First-principles data

At the PBE0@PBE level, a two-dimensional structure of δ-gallium(II) selenide (#186) (thickness of 2 layers) shows a conduction band minimum below the vacuum level of 3.19 eV. Measurements on GaSe (phase not stated) find an electron affinity of 3.35 eV.